At the DFT (PBEsol) level, Lu4O4HF3 (Pm) shows a Voigt–Reuss–Hill shear modulus of 64.85 GPa, a VRH-averaged elastic modulus E of 169.4 GPa, a highest zone-center phonon frequency of the computed cell of 1004 cm⁻¹, a mixing energy relative to LuOH and LuOF in the R-3m structure of 7.468 meV/atom, a ν_VRH of 0.306 and a longitudinal wave speed cL in a polycrystal of 4.979 km s⁻¹. At the SevenNet-l3i5 (machine-learned potential) level, K2LaBiS4 (P2/m, #10) shows a Voigt–Reuss–Hill shear modulus of 19.81 GPa, a VRH-averaged elastic modulus E of 50.62 GPa, a ν_VRH of 0.278, a longitudinal wave speed cL in a polycrystal of 4.006 km s⁻¹, an isotropic aggregate VS of 2.223 km s⁻¹ and a Debye temperature (elastic) of 240.8 K. According to PET-MAD-S 1.6 (machine-learned potential), Sn2PbSi (C2, #5) has a Voigt–Reuss–Hill shear modulus of 22.30 GPa, a VRH-averaged elastic modulus E of 57.34 GPa, a ν_VRH of 0.286, a longitudinal wave speed cL in a polycrystal of 3.506 km s⁻¹, an isotropic aggregate VS of 1.920 km s⁻¹ and a Debye temperature (elastic) of 199.8 K. At the DFT (PBEsol) level, 3R-AgAlO2 (at p = 3 GPa) shows a Voigt–Reuss–Hill shear modulus of 65.29 GPa, a VRH-averaged elastic modulus E of 175.2 GPa, a second-order elastic constant C11 of 323.5 GPa, a second-order elastic constant C12 of 94.27 GPa and a second-order elastic constant C13 of 82.34 GPa. At the MACE-MPA-0 (machine-learned potential) level, Rb2SeCl4I2 (I4/m) shows a Voigt–Reuss–Hill shear modulus of 2.82 GPa, a VRH-averaged elastic modulus E of 7.49 GPa, a second-order elastic constant C11 of 13.91 GPa, a second-order elastic constant C12 of 4.36 GPa, a second-order elastic constant C13 of 5.34 GPa and a second-order elastic constant C33 of 9.26 GPa. At the MACE-MPA-0 (machine-learned potential) level, VCo5 (Cmmm, #65) shows a Voigt–Reuss–Hill shear modulus of 110.8 GPa, a VRH-averaged elastic modulus E of 283.7 GPa, a ν_VRH of 0.280, a longitudinal wave speed cL in a polycrystal of 6.451 km s⁻¹, an isotropic aggregate VS of 3.566 km s⁻¹ and a Debye temperature (elastic) of 532.3 K. According to DFT (PBEsol), Rb2CN2 (C2/m, #12) has a Voigt–Reuss–Hill shear modulus of 10.43 GPa, a VRH-averaged elastic modulus E of 27.99 GPa, a ν_VRH of 0.341, a longitudinal wave speed cL in a polycrystal of 3.527 km s⁻¹ and an isotropic aggregate VS of 1.731 km s⁻¹. According to SevenNet-0 (machine-learned potential), Ag8In3Sn (Imm2, #44) has a Voigt–Reuss–Hill shear modulus of 10.83 GPa, a VRH-averaged elastic modulus E of 30.89 GPa, a highest zone-center phonon frequency of the computed cell of 130.2 cm⁻¹, a mixing energy relative to Ag2In and Ag2Sn in the Cmcm structure of -1.489 meV/atom, a ν_VRH of 0.426 and a longitudinal wave speed cL in a polycrystal of 3.019 km s⁻¹. According to PET-OMat-S (machine-learned potential), RhCo3Pt2 (P2/m, #10) has a Voigt–Reuss–Hill shear modulus of 101.5 GPa, a VRH-averaged elastic modulus E of 230.7 GPa, a ν_VRH of 0.136, a longitudinal wave speed cL in a polycrystal of 4.137 km s⁻¹, an isotropic aggregate VS of 2.685 km s⁻¹ and a Debye temperature (elastic) of 371.4 K. According to DFT (PBEsol), Ba4AsSe2I (P2/m, #10) has a Voigt–Reuss–Hill shear modulus of 19.20 GPa, a VRH-averaged elastic modulus E of 48.62 GPa, a ν_VRH of 0.266, a longitudinal wave speed cL in a polycrystal of 3.444 km s⁻¹ and an isotropic aggregate VS of 1.944 km s⁻¹. According to PET-OMAD-S (machine-learned potential), Ti3VC2Sb2 (P3m1, #156) has a Voigt–Reuss–Hill shear modulus of 80.65 GPa, a VRH-averaged elastic modulus E of 205.2 GPa, a second-order elastic constant C11 of 241.3 GPa, a second-order elastic constant C12 of 107.3 GPa, a second-order elastic constant C13 of 98.40 GPa and a second-order elastic constant C33 of 260.0 GPa. At the DFT (PBEsol) level, BaCu2SiSe2Te2 (C2, #5) shows a Voigt–Reuss–Hill shear modulus of 15.87 GPa, a VRH-averaged elastic modulus E of 41.12 GPa, a ν_VRH of 0.296, a longitudinal wave speed cL in a polycrystal of 3.131 km s⁻¹ and an isotropic aggregate VS of 1.687 km s⁻¹. At the DFT (PBEsol) level, SrSn2As2 (R-3m, #166) shows a Voigt–Reuss–Hill shear modulus of 31.36 GPa, a VRH-averaged elastic modulus E of 77.12 GPa, a second-order elastic constant C11 of 99.14 GPa, a second-order elastic constant C12 of 30.05 GPa, a second-order elastic constant C13 of 29.56 GPa and a second-order elastic constant C33 of 61.63 GPa. At the MACE-MPA-0 (machine-learned potential) level, BiGaS3 (P21/m, #11) shows a Voigt–Reuss–Hill shear modulus of 10.51 GPa, a VRH-averaged elastic modulus E of 27.25 GPa, a ν_VRH of 0.296, a longitudinal wave speed cL in a polycrystal of 2.820 km s⁻¹, an isotropic aggregate VS of 1.517 km s⁻¹ and a Debye temperature (elastic) of 167.5 K. At the rigid-ion Morse (force field) level, CaZn3O4 (Pm-3m, #221) shows a Voigt–Reuss–Hill shear modulus of 89.80 GPa, a VRH-averaged elastic modulus E of 224.7 GPa, a highest zone-center phonon frequency of the computed cell of 791.1 cm⁻¹, a ν_VRH of 0.251, a longitudinal wave speed cL in a polycrystal of 6.782 km s⁻¹ and an isotropic aggregate VS of 3.911 km s⁻¹. According to PET-OMAD-S (machine-learned potential), HfTaN2 (P-3m1, #164) has a Voigt–Reuss–Hill shear modulus of 152.8 GPa, a VRH-averaged elastic modulus E of 388.0 GPa, a second-order elastic constant C11 of 450.9 GPa, a second-order elastic constant C12 of 157.8 GPa, a second-order elastic constant C13 of 188.0 GPa and a second-order elastic constant C33 of 582.8 GPa. At the PET-OMat-S+D3(BJ) (machine-learned potential) level, Bi7SbSe12 (Pm) shows a Voigt–Reuss–Hill shear modulus of 18.77 GPa, a VRH-averaged elastic modulus E of 48.60 GPa, a highest zone-center phonon frequency of the computed cell of 196.2 cm⁻¹, a mixing energy relative to Sb2Se3 and Bi2Se3 in the Pnma structure of 0.375 meV/atom and a ν_VRH of 0.294. At the PET-OMAD-S (machine-learned potential) level, double perovskite Ba2ScSbO6 shows a Voigt–Reuss–Hill shear modulus of 91.67 GPa, a VRH-averaged elastic modulus E of 227.0 GPa, a second-order elastic constant C11 of 263.2 GPa, a second-order elastic constant C12 of 85.16 GPa, a second-order elastic constant C44 of 93.48 GPa and a ν_VRH of 0.238. According to PET-OMat-S (machine-learned potential), TiMnIr8 (P4/m, #83) has a Voigt–Reuss–Hill shear modulus of 161.1 GPa, a VRH-averaged elastic modulus E of 401.4 GPa, a highest zone-center phonon frequency of the computed cell of 243.5 cm⁻¹, a mixing energy relative to MnIr4 and TiIr4 in the I4/m structure of 4.625 meV/atom, a ν_VRH of 0.246 and a longitudinal wave speed cL in a polycrystal of 5.028 km s⁻¹. At the DFT (PBEsol) level, Na2HfSO6 (R-3, #148) shows a Voigt–Reuss–Hill shear modulus of 97.95 GPa, a VRH-averaged elastic modulus E of 247.6 GPa, a second-order elastic constant C11 of 318.7 GPa, a second-order elastic constant C12 of 111.3 GPa and a second-order elastic constant C13 of 102.7 GPa. According to PET-OMAD-S (machine-learned potential), CaScCuTe3 (Cmcm, #63) has a Voigt–Reuss–Hill shear modulus of 16.06 GPa, a VRH-averaged elastic modulus E of 42.98 GPa, a ν_VRH of 0.338, a longitudinal wave speed cL in a polycrystal of 3.370 km s⁻¹, an isotropic aggregate VS of 1.667 km s⁻¹ and a Debye temperature (elastic) of 189.4 K. According to SevenNet-0 (machine-learned potential), CsLiSnF6 (P312) has a Voigt–Reuss–Hill shear modulus of 9.78 GPa, a VRH-averaged elastic modulus E of 25.47 GPa, a second-order elastic constant C11 of 39.52 GPa, a second-order elastic constant C12 of 16.59 GPa, a second-order elastic constant C13 of 13.18 GPa and a second-order elastic constant C33 of 30.83 GPa. At the PET-OMAD-S (machine-learned potential) level, Pb2SiGe3 (Cm) shows a Voigt–Reuss–Hill shear modulus of 21.39 GPa, a VRH-averaged elastic modulus E of 55.87 GPa, a ν_VRH of 0.306, a longitudinal wave speed cL in a polycrystal of 3.403 km s⁻¹, an isotropic aggregate VS of 1.800 km s⁻¹ and a Debye temperature (elastic) of 198.0 K. According to SevenNet-l3i5 (machine-learned potential), HgHfO3 (R-3c, #167) has a Voigt–Reuss–Hill shear modulus of 69.88 GPa, a VRH-averaged elastic modulus E of 184.8 GPa, a highest zone-center phonon frequency of the computed cell of 730.3 cm⁻¹, a ν_VRH of 0.323, a longitudinal wave speed cL in a polycrystal of 5.007 km s⁻¹ and an isotropic aggregate VS of 2.563 km s⁻¹.